Formula	Space group	Method	Result
W<sub>2</sub>NiIr	Pmmm	r²SCAN	W 5d orbital occupancy per atom 5.0; band center ε_5d − E<sub>F</sub> of occupied W states -3.28 eV; Ni 3d orbital occupancy per atom 8.8; band center ε_3d − E<sub>F</sub> of occupied Ni states -2.27 eV; Ir 5d orbital occupancy per atom 7.8; band center ε_5d − E<sub>F</sub> of occupied Ir states -3.99 eV
Ba<sub>4</sub>ZrOs<sub>3</sub>O<sub>12</sub>	R-3m	r²SCAN	O 2p orbital occupancy per atom 5.0; DOS-weighted average of E − E<sub>VBM</sub> over occupied O 2p states -4.65 eV
Sc<sub>3</sub>MgO	Cm	r²SCAN	Sc 3d orbital occupancy per atom 1.8; band center ε_3d − E<sub>F</sub> of occupied Sc states -1.32 eV; O 2p orbital occupancy per atom 4.9; band center ε_2p − E<sub>F</sub> of occupied O states -6.24 eV
Ag<sub>5</sub>ZnAl<sub>6</sub>	Cmmm	r²SCAN	Ag 4d orbital occupancy per atom 9.7; band center ε_4d − E<sub>F</sub> of occupied Ag states -5.87 eV; Zn 3d orbital occupancy per atom 9.9; band center ε_3d − E<sub>F</sub> of occupied Zn states -8.04 eV; Al 3p orbital occupancy per atom 2.5; band center ε_3p − E<sub>F</sub> of occupied Al states -4.14 eV
TlAl(SO4)2	P-3m1	r²SCAN	Tl 6s orbital occupancy per atom 2.0; DOS-weighted average of E − E<sub>VBM</sub> over occupied Tl 6s states -1.69 eV; Tl 6p orbital occupancy per atom 0.4; DOS-weighted average of E − E<sub>VBM</sub> over occupied Tl 6p states -3.44 eV; Al 3p orbital occupancy per atom 0.8; DOS-weighted average of E − E<sub>VBM</sub> over occupied Al 3p states -7.40 eV
Pd<sub>8</sub>AlGe<sub>2</sub>	C2/m	r²SCAN	Ge 4p orbital occupancy per atom 2.6; band center ε_4p − E<sub>F</sub> of occupied Ge states -4.33 eV
CuNi<sub>2</sub>(PO<sub>4</sub>)<sub>2</sub>	P-1	r2SCAN+U	Cu 3d orbital occupancy per atom 9.2; DOS-weighted average of E − E<sub>VBM</sub> over occupied Cu 3d states -3.40 eV; Ni 3d orbital occupancy per atom 8.2; DOS-weighted average of E − E<sub>VBM</sub> over occupied Ni 3d states -2.48 eV; P 3p orbital occupancy per atom 1.0; DOS-weighted average of E − E<sub>VBM</sub> over occupied P 3p states -5.44 eV
PbBi<sub>6</sub>O<sub>12</sub>	R-3	r²SCAN	Pb 6s orbital occupancy per atom 0.9; band center ε_6s − E<sub>F</sub> of occupied Pb states -7.38 eV; Pb 6p orbital occupancy per atom 0.9; band center ε_6p − E<sub>F</sub> of occupied Pb states -4.02 eV; Bi 6s orbital occupancy per atom 1.7; band center ε_6s − E<sub>F</sub> of occupied Bi states -8.38 eV
La<sub>4</sub>Co<sub>2</sub>Ni	I-42d	r²SCAN	Ni 3d orbital occupancy per atom 8.9; band center ε_3d − E<sub>F</sub> of occupied Ni states -1.87 eV
Fe13Ni3	Amm2	r²SCAN	Fe 3d orbital occupancy per atom 6.7; band center ε_3d − E<sub>F</sub> of occupied Fe states -2.70 eV; Ni 3d orbital occupancy per atom 8.7; band center ε_3d − E<sub>F</sub> of occupied Ni states -2.85 eV
Pr<sub>7</sub>Ni<sub>2</sub>Si<sub>5</sub>	Pnma	r²SCAN	Pr 5d orbital occupancy per atom 2.2; band center ε_5d − E<sub>F</sub> of occupied Pr states -1.81 eV; Ni 3d orbital occupancy per atom 8.8; band center ε_3d − E<sub>F</sub> of occupied Ni states -1.94 eV; Si 3p orbital occupancy per atom 3.1; band center ε_3p − E<sub>F</sub> of occupied Si states -2.04 eV
VCrMnRu	F-43m	r²SCAN	Ru 4d orbital occupancy per atom 7.4; band center ε_4d − E<sub>F</sub> of occupied Ru states -3.02 eV
NaPdZr<sub>2</sub>F<sub>11</sub>	C2/m	r²SCAN	Pd 4d orbital occupancy per atom 8.2; DOS-weighted average of E − E<sub>VBM</sub> over occupied Pd 4d states -1.22 eV; Zr 4d orbital occupancy per atom 1.5; DOS-weighted average of E − E<sub>VBM</sub> over occupied Zr 4d states -4.61 eV; F 2p orbital occupancy per atom 5.6; DOS-weighted average of E − E<sub>VBM</sub> over occupied F 2p states -3.49 eV
C22H26N4O4	P-1	r2SCAN+rVV10	C 2p orbital occupancy per atom 2.8; DOS-weighted average of E − E<sub>VBM</sub> over occupied C 2p states -4.65 eV; H 1s orbital occupancy per atom 0.7; DOS-weighted average of E − E<sub>VBM</sub> over occupied H 1s states -5.43 eV; O 2p orbital occupancy per atom 4.7; DOS-weighted average of E − E<sub>VBM</sub> over occupied O 2p states -3.41 eV
NaInSnCl<sub>4</sub>	P2<sub>1</sub>/m	r2SCAN+rVV10	In 5s orbital occupancy per atom 1.9; DOS-weighted average of E − E<sub>VBM</sub> over occupied In 5s states -2.03 eV; In 5p orbital occupancy per atom 0.8; Sn 5s orbital occupancy per atom 1.8; DOS-weighted average of E − E<sub>VBM</sub> over occupied Sn 5s states -5.13 eV; Sn 5p orbital occupancy per atom 1.5
TlIF<sub>6</sub>	R-3m	r²SCAN	Tl 6s orbital occupancy per atom 2.0; DOS-weighted average of E − E<sub>VBM</sub> over occupied Tl 6s states -2.18 eV; Tl 6p orbital occupancy per atom 0.3; DOS-weighted average of E − E<sub>VBM</sub> over occupied Tl 6p states -3.90 eV; I 5p orbital occupancy per atom 1.7; DOS-weighted average of E − E<sub>VBM</sub> over occupied I 5p states -7.08 eV
Rb<sub>2</sub>AgBr<sub>2</sub>Cl<sub>2</sub>	Pmm2	r2SCAN+rVV10	Rb 4p orbital occupancy per atom 6.0; DOS-weighted average of E − E<sub>VBM</sub> over occupied Rb 4p states -9.58 eV; Ag 4d orbital occupancy per atom 9.6; DOS-weighted average of E − E<sub>VBM</sub> over occupied Ag 4d states -3.72 eV; Br 4p orbital occupancy per atom 5.5; DOS-weighted average of E − E<sub>VBM</sub> over occupied Br 4p states -1.76 eV
Sc<sub>2</sub>Hf<sub>2</sub>Sn<sub>2</sub>N	I4/mmm	r²SCAN	Sc 3d orbital occupancy per atom 1.8; band center ε_3d − E<sub>F</sub> of occupied Sc states -1.90 eV; Hf 5d orbital occupancy per atom 2.9; band center ε_5d − E<sub>F</sub> of occupied Hf states -2.83 eV; Sn 5s orbital occupancy per atom 1.4; band center ε_5s − E<sub>F</sub> of occupied Sn states -7.95 eV
Rh<sub>2</sub>IrSn<sub>4</sub>	C2/m	r²SCAN	Sn 5p orbital occupancy per atom 2.4; band center ε_5p − E<sub>F</sub> of occupied Sn states -3.16 eV
CuC<sub>2</sub>O<sub>2</sub>N<sub>2</sub>H<sub>10</sub>Cl<sub>2</sub>	P-1	r2SCAN+rVV10	C 2p orbital occupancy per atom 3.0; DOS-weighted average of E − E<sub>VBM</sub> over occupied C 2p states -5.56 eV; O 2p orbital occupancy per atom 4.1; DOS-weighted average of E − E<sub>VBM</sub> over occupied O 2p states -4.35 eV; Cl 3p orbital occupancy per atom 5.6; DOS-weighted average of E − E<sub>VBM</sub> over occupied Cl 3p states -1.95 eV
BaCo<sub>4</sub>Ge<sub>6</sub>	I-42m	r²SCAN	Ge 4p orbital occupancy per atom 2.8; band center ε_4p − E<sub>F</sub> of occupied Ge states -3.60 eV
LaPt<sub>2</sub>In	R-3m	r²SCAN	La 5d orbital occupancy per atom 2.0; band center ε_5d − E<sub>F</sub> of occupied La states -2.91 eV; La 4f orbital occupancy per atom 0.2; band center ε_4f − E<sub>F</sub> of occupied La states -2.29 eV; Pt 5d orbital occupancy per atom 9.0; band center ε_5d − E<sub>F</sub> of occupied Pt states -3.20 eV
Y3Rh2Ga	P4/mmm	r²SCAN	Ga 4p orbital occupancy per atom 2.2; band center ε_4p − E<sub>F</sub> of occupied Ga states -2.06 eV
C<sub>14</sub>H<sub>12</sub>MnN<sub>2</sub>O<sub>4</sub>S	P-1	r2SCAN+rVV10	C 2p orbital occupancy per atom 2.6; DOS-weighted average of E − E<sub>VBM</sub> over occupied C 2p states -6.16 eV; O 2p orbital occupancy per atom 4.8; DOS-weighted average of E − E<sub>VBM</sub> over occupied O 2p states -4.40 eV; S 3p orbital occupancy per atom 3.9; DOS-weighted average of E − E<sub>VBM</sub> over occupied S 3p states -3.10 eV
LaMg<sub>4</sub>Ag<sub>5</sub>	P4/mmm	r²SCAN	La 5d orbital occupancy per atom 2.5; band center ε_5d − E<sub>F</sub> of occupied La states -1.56 eV; La 4f orbital occupancy per atom 0.2; band center ε_4f − E<sub>F</sub> of occupied La states -1.28 eV; Ag 4d orbital occupancy per atom 9.9; band center ε_4d − E<sub>F</sub> of occupied Ag states -5.27 eV
tetragonal YMn₉Si₄	I4/mcm	r²SCAN	Y 4d orbital occupancy per atom 2.1; band center ε_4d − E<sub>F</sub> of occupied Y states -2.48 eV; Mn 3d orbital occupancy per atom 5.8; band center ε_3d − E<sub>F</sub> of occupied Mn states -2.66 eV; Si 3p orbital occupancy per atom 3.3; band center ε_3p − E<sub>F</sub> of occupied Si states -3.92 eV
K<sub>5</sub>Pr<sub>4</sub>Si<sub>4</sub>O<sub>16</sub>F	I-4	r²SCAN	O 2p orbital occupancy per atom 5.1; DOS-weighted average of E − E<sub>VBM</sub> over occupied O 2p states -1.74 eV; F 2p orbital occupancy per atom 5.6; DOS-weighted average of E − E<sub>VBM</sub> over occupied F 2p states -2.99 eV
monoclinic ZrO<sub>2</sub>	-	r²SCAN	Zr 4d orbital occupancy per atom 1.7; DOS-weighted average of E − E<sub>VBM</sub> over occupied Zr 4d states -3.26 eV; O 2p orbital occupancy per atom 4.9; DOS-weighted average of E − E<sub>VBM</sub> over occupied O 2p states -2.27 eV
LaIrGa	P6<sub>3</sub>/mmc	r²SCAN	Ga 4s orbital occupancy per atom 1.2; band center ε_4s − E<sub>F</sub> of occupied Ga states -6.78 eV; Ga 4p orbital occupancy per atom 2.0; band center ε_4p − E<sub>F</sub> of occupied Ga states -2.76 eV
SrVRuAs2	I-4m2	r²SCAN	V 3d orbital occupancy per atom 3.9; band center ε_3d − E<sub>F</sub> of occupied V states -1.91 eV; Ru 4d orbital occupancy per atom 7.5; band center ε_4d − E<sub>F</sub> of occupied Ru states -2.61 eV; As 4s orbital occupancy per atom 1.7; band center ε_4s − E<sub>F</sub> of occupied As states -11.66 eV
Ru<sub>2</sub>Rh<sub>5</sub>Pt<sub>5</sub>	C2/m	r²SCAN	Ru 4d orbital occupancy per atom 7.1; band center ε_4d − E<sub>F</sub> of occupied Ru states -3.11 eV; Rh 4d orbital occupancy per atom 8.2; band center ε_4d − E<sub>F</sub> of occupied Rh states -2.99 eV; Pt 5d orbital occupancy per atom 8.8; band center ε_5d − E<sub>F</sub> of occupied Pt states -4.02 eV
MgTeO<sub>4</sub>	Pnc2	r²SCAN	Te 5s orbital occupancy per atom 0.7; DOS-weighted average of E − E<sub>VBM</sub> over occupied Te 5s states -9.76 eV; Te 5p orbital occupancy per atom 1.3; DOS-weighted average of E − E<sub>VBM</sub> over occupied Te 5p states -5.68 eV; O 2p orbital occupancy per atom 5.1; DOS-weighted average of E − E<sub>VBM</sub> over occupied O 2p states -2.54 eV